Q: What does GGA-PBEsol give for Co diffusion along the Σ27 (115)[1-10] symmetric tilt grain boundary in fcc Cu (remark: the same calculation in r2SCAN missed its lab check)?
A: The relative energy of substitutional Co, referenced to the most stable Co state there is 0.00 eV, the relative stability of the Co_Cu–V_Cu pair (energy above the most stable Co state there) is 0.93 eV and the energy of interstitial or interstitialcy Co above the most favourable Co configuration there is 1.54 eV.

Task: estimate the rev-vdW-DF2 result for SiH3SiHSiH3 on Si-terminated tetragonal MoSi2(112) with 6.5 preadsorbed Br atoms per nm² (periodic surface cell of 1.24 square nanometres) (remark: the surface itself rearranges; the layer rearranges into a higher form than its reference, and a lower one may exist; the layer has a lower arrangement that the search missed).
Answer: net QTAIM charge on the adsorbate 0.10 e, adsorption-induced work function change -0.24 eV and harmonic ν_max of the adsorbate 2177 1/cm

Task: estimate the DD-r²SCAN result for scandium on the silicon site in 3C-SiC (total magnetic moment 1 μB for q = 0 and 0 μB for q = -1) (remark: such values missed their lab check).
Answer: full width at half maximum of the emission band at 0 K for electron capture at charge 0 0.42 eV

Task: estimate the PBE0-D3(BJ)/SMD//B3LYP-D4 result for the breaking of the Si–H bond in Si(OH)3-H by aqueous NH2O⁻ (associative pathway, 3 additional explicit waters, etchant concentration 1 mol/L) (remark: this method missed its lab check; the change with temperature is unreliable).
Answer: log₁₀(k_TST/s⁻¹) per bond (80 °C, [etchant] = 1 M) 2.5

Task: estimate the transition-state theory on r²SCAN+rVV10 result for the reaction TiCl4 → TiCl3* + Cl* (dissociative adsorption) on Al(111) clean surface (1.10 nm² simulation cell) (remark: this method missed its lab check on barriers; a structure isn't fully relaxed).
Answer: log10 of the rate constant in s⁻¹ from the adsorbed state at 100 °C 9.6, log10 of the rate constant in s⁻¹ from the adsorbed state at 200 °C 10.3, log10 of the rate constant in s⁻¹ from the adsorbed state at 300 °C 10.7 and log10 of the rate constant in s⁻¹ from the adsorbed state at 400 °C 11.0

Task: estimate the rev-vdW-DF2 result for the band of the bend of CH bonded to three C (mixed with the motion of the slab's own bonds; 10 modes per cell) at the reacting site before the step C-H* + Hf(NMe2)4 → C-Hf(NMe2)3* + HNMe2 on hydrogen-terminated diamond (111) surface with one H on each surface C (slab model with a cell area of 0.9 nm²).
Answer: intensity-weighted centroid of the harmonic frequencies 1219 1/cm

Q: What does PBEsol + defect scattering theory give for N at a vacancy of Ni near Ni on Al's site in Al3Ni2 in P-3m1, trigonal (replacing one 1a Al atom) (remark: not checked against measurements)?
A: The isotropic average of the dilute-limit defect resistivity per at.% is 36.4 μΩ cm per at.%.

Task: estimate the transition-state theory with Eckart tunneling on PBE0-D3(BJ)//ωB97X-D3(BJ) result for the gas-phase protolysis Pt(CH3)2(cod) + (CH3)2NNH2 → Pt(CH3N(CH3)NH)(CH3)(cod) + CH4 (cod: 1,5-cyclooctadiene) (remark: the same calculation in ωB97M-V missed its lab check on rates).
Answer: log₁₀ of the rate coefficient in cm³ molecule⁻¹ s⁻¹ at 100 °C in the high-pressure limit -33.3, log₁₀ of the rate coefficient in cm³ molecule⁻¹ s⁻¹ at 200 °C in the high-pressure limit -29.9, log₁₀ of the rate coefficient in cm³ molecule⁻¹ s⁻¹ at 300 °C in the high-pressure limit -27.6 and log₁₀ of the rate coefficient in cm³ molecule⁻¹ s⁻¹ at 400 °C in the high-pressure limit -25.9

Task: estimate the r²SCAN+rVV10 result for ZrO2 + 6.25 at.% Ga (cation basis), orthorhombic Pbca, antipolar, with 1.56% of O sites empty to balance the dopant charge (epitaxially strained to the (111) plane of the polar phase at 0% biaxial strain, in its own lowest-energy orientation, single Zr30Ga2O63 SQS) (remark: not checked against measurements).
Answer: total energy difference with respect to the Pca2_1 ferroelectric film 3.5 meV per formula unit

Q: What does harmonic transition-state theory on r²SCAN+rVV10//rev-vdW-DF2 give for the reaction O3* → O2* + O* on Ir(111) precovered with 1.9 hfac per nm² (1.61 nm² cell, hfac: hexafluoroacetylacetonate) (remark: the same calculation in rev-vdW-DF2 missed its lab check on clean surfaces' barriers; the layer rearranges into a higher form than its reference, and a lower one may exist; an adsorbed state may be short-lived; it may split as it lands; no saddle, as the path falls straight to the products)?
A: The log₁₀ of the forward rate constant k_f (s⁻¹) at 200 °C is 10.9, the log₁₀ of the forward rate constant k_f (s⁻¹) at 300 °C is 11.1 and the log₁₀ of the forward rate constant k_f (s⁻¹) at 400 °C is 11.2.

Task: estimate the r²SCAN result for O diffusion along the coincidence interface of Mo(110) with Si-terminated 3C-SiC(111) (matched at 6:5 surface cells, rotated by 19.5°, SiC strained by 2.3% and 0.2%) (remark: this method missed its lab check; an idealized interface).
Answer: interstitial O migration energy along [-111] 1.68 eV and interstitial O migration energy along [1-12] 1.83 eV

Task: estimate the r²SCAN+rVV10 result for the band of the O-H stretch of OH bonded to Al (one mode per cell) at the reacting site after the step O-H* + HfCl4 → O-HfCl3* + HCl on OH/H-terminated AlN(10-10) (one OH on each surface Al, one H on each surface N) (slab model with a cell area of 0.9 nm²) (remark: the product may have lower forms).
Answer: harmonic frequency 3820 1/cm, anharmonic frequency (Morse estimate) 3630 1/cm and harmonic vibrational frequency upon H-to-D isotopic substitution 2783 1/cm

Task: estimate the r²SCAN+rVV10 result for the reaction H2(g) → H* + H* (dissociative adsorption; H goes to the N rest atom and H to the In adatom) at an adatom and the nearest rest atom (bare In and bare N) on clean InN(000-1)-(2×2) with In adatoms (1.30 nm² simulation cell).
Answer: TS distance between the H and N atoms that become bonded 1.54 Å, TS distance between the H and In atoms that become bonded 2.37 Å, R(H-H) in the transition-state geometry, bond broken 0.90 Å and minimum possible magnitude of the imaginary frequency at the saddle point 677 1/cm

Task: estimate the r²SCAN on HSE06 geometries result for antimony on the gallium site in β-Ga2O3 (charge +1, spin 1/2, on the Ga site with 6 O at a mean 2.00 Å, about Cs symmetry, nucleus: Sb with 6 O at 2.05 to 2.17 Å, part of the defect and with the most spin) (remark: this charge is never the stable one; the isotropic part lacks core polarization; in a test radical the isotropic part was over 25% off the all-electron value).
Answer: ¹²¹Sb isotropic hyperfine parameter a 16075 MHz and ¹²¹Sb dipolar hyperfine coupling T (A∥ = a_iso + 2T) 7.91 MHz

Task: estimate the r²SCAN result for VN in Fm-3m (in shear on (001) along [110], other stresses relaxed) (remark: in r2SCAN the structure is unstable, or nearly so, even before it's strained; run without spin, though a magnetic state lies lower at the highest stress).
Answer: normal strain ε_n across the shear plane at γ = 40.2% 5.6 % and normal strain ε_n across the shear plane at γ = 42% 13.7 %

Task: estimate the harmonic transition-state theory on rev-vdW-DF2 result for the reaction hfac* → CF3CCHC(CF3)O* + O* on Al/Cu-terminated θ-CuAl2(101) (hfac: hexafluoroacetylacetonate) (remark: this method missed its lab check on barriers; the surface itself rearranges; further bonds break past the saddle).
Answer: log₁₀ of the forward rate constant k_f (s⁻¹) at 200 °C 9.0, log₁₀ of the forward rate constant k_f (s⁻¹) at 300 °C 9.7 and log₁₀ of the forward rate constant k_f (s⁻¹) at 400 °C 10.2

Task: estimate the HSE06 result for beryllium on the tungsten site in WO3 in P21/c, monoclinic (remark: the host's gap is unsure).
Answer: (−/4−) CTL above the VBM 1.99 eV and (−/4−) CTL below the CBM 1.18 eV

Q: What does PBEsol on HSE06 geometries give for magnesium on the boron site neighboring magnesium on the boron site in zinc blende BN (charge -1, spin 1/2, about C2v symmetry, nucleus: N with 3 B at 1.51 to 1.53 Å and 1 Mg at 1.84 Å, 2.75 Å from the atom with the most spin, mean of 2 alike)?
A: The isotropic hyperfine parameter A_iso of ¹⁴N is 3.64 MHz, the ¹⁴N dipolar HFCC A_dip (A∥ = A_iso + 2A_dip) is 6.69 MHz, the quadrupolar coupling constant C_Q for nitrogen-14 is -2.24 MHz and the ∫(ρ↑ − ρ↓) dV over the atom's Voronoi cell is 0.115 electrons.

Q: What does r²SCAN+rVV10 give for the reaction P-O + H2S → P-SH + H-O of one molecule with one P-O bond in phosphosilicate glass (PSG) with P:Si = 1:8 (Si32P4O74 model) (at one 1.59 Å bond picked for a low transition state and for a low product, with the attacked P bonded to 4 O, and the leaving O to 1 P and 1 Si at an angle of 136° to the bond, at the transition state) (remark: the glass is a bond-switching model; other bonds change too; the highest of 2 saddles; a higher saddle may lie on the way)?
A: The d(P–O) between the attacked and leaving atoms is 2.13 Å, the P–S distance (attacked atom to the molecule's S) is 2.10 Å, the distance between the S of the molecule and the transferred H is 3.75 Å and the interatomic distance between the departing O and the migrating H is 1.94 Å.

Task: estimate the transition-state theory on ωB97M-V//r²SCAN+rVV10 result for the reaction O-Mo(NtBu)2(NMe2)* + H2O → O-Mo(NtBu)(NHtBu)(NMe2)(OH)* (addition across a double bond; following O-H* + Mo(NtBu)2(NMe2)2 → O-Mo(NtBu)2(NMe2)* + HNMe2; the grafted Mo is bonded to one O of the surface) on hydroxylated (101) surface of α-cristobalite SiO2, 4.9 OH nm⁻², all single silanols (1.63 nm² simulation cell) (remark: not checked against measurements).
Answer: log10 of the rate constant in s⁻¹ from the adsorbed state at 300 °C 7.5 and log10 of the rate constant in s⁻¹ from the adsorbed state at 400 °C 8.3

Task: estimate the DD-PBE0 on HSE06 geometries result for nitrogen on the oxygen site neighboring a silicon-on-hafnium antisite in zircon-type HfSiO4 (charge 0, spin 1/2, about Cs symmetry, nucleus: O with 1 Si at 1.63 Å and 2 Hf at 2.12 to 2.28 Å, 2.92 Å from the atom with the most spin, mean of 2 alike).
Answer: isotropic part of the ¹⁷O hyperfine tensor -1.03 MHz, A_dip(¹⁷O) (A∥ = A_iso + 2A_dip) -1.87 MHz, electric quadrupole interaction constant eQV_zz/h of O-17 -3.13 MHz and ∫(ρ↑ − ρ↓) dV over the atom's Voronoi cell 0.009 electrons

Task: estimate the r²SCAN+rVV10 result for a C atom (bonded to H, 2 C and Ru, and to Cu of the surface; one of 2 alike) of intact adsorbed Ru(EtCp)2 on bare Cu2O(111) (coverage 0.81 per nm²) (remark: another termination may be more stable; the surface is metastable, as it has a lower form).
Answer: interatomic distance between bonded C and H atoms 1.08 Å, lower end of the C–C bond-length range 1.45 Å, longest C–C bond length 1.48 Å, interatomic distance between bonded C and Ru atoms 2.17 Å, interatomic distance of the C-Cu bond (adsorbate to substrate) 2.12 Å and perpendicular height above the outermost heavy atom of the adsorbate-free substrate 1.5 Å

Q: What does r²SCAN on HSE06 geometries give for nitrogen on the oxygen site neighboring tantalum on the hafnium site in monoclinic HfO2 in P21/c, monoclinic (charge +1, spin 1/2, on the O site with 3 Hf at a mean 2.08 Å, about C1 symmetry, nucleus: N with 1 Ta at 2.02 Å and 2 Hf at 2.16 to 2.22 Å, part of the defect and with the most spin) (remark: this charge is never the stable one; in a test radical the isotropic part was over 25% off the all-electron value)?
A: The isotropic hyperfine parameter A_iso of ¹⁴N is 42.9 MHz and the ¹⁴N dipolar HFCC A_dip (A∥ = A_iso + 2A_dip) is 36.0 MHz.

Q: What does HSE06 on r²SCAN geometries give for an O atom (bonded to 2 In and 1 Ga; 2.80 Å from the defect) at an O vacancy holding one H (charge -1; as H on metal; the missing O was bonded to 1 In and 2 Ga; nearest metals Ga at 1.3 Å, Ga at 1.8 Å, In at 2.4 Å, Ga at 3.1 Å and Ga at 3.6 Å) in indium gallium oxide (amorphous, 1 In per 5 Ga) (remark: such values missed their lab check; a learned potential made the glass; the structure isn't a minimum in HSE06; it may ionize in a larger cell; metals trap two of the electrons, and in HSE06 such forms are almost never as stable as charge +1)?
A: The C_Q(¹⁷O) is 6.23 MHz.